Crystal	Case	Method	Remark	Minimum interatomic distance between Cl of the adsorbed molecule and Si of the substrate surface [Å]	Bader net charge of the adsorbate [e]
SiO2 (amorphous, Si-CH3 surface density 4.1/nm²)	MoOCl4 adsorbed, 1.45 nm² supercell	r²SCAN+rVV10	one patch of a glass that a learned potential made; the slab may have a lower form	3.51	-0.02